Crystal & Case & Theory & Remark & Mean q$_{Bader}$(Si) before modification, lifted surface Si bonded to 1 added Cl atoms [e] & Final mean Bader charge on lifted surface Si with 1 bonds to added Cl [e] & Average length of the intact Si–O back bonds before surface modification (lifted surface Si bonded to 1 added Cl) [Å] & Mean interatomic distance r(Si–O) in the modified structure for intact back bonds of outward-displaced surface Si coordinated by 1 added Cl [Å] \\
\hline
OH-terminated a-SiO$_2$ (rearranged) after substitution of Cl for 2.8 OH per nm² & 1.45 nm² surface cell & r²SCAN+rVV10 & a rebuilt layer, which a real surface needn't reach; one patch of a glass that a learned potential made & 3.36 & 3.29 & 1.623 & 1.620 \\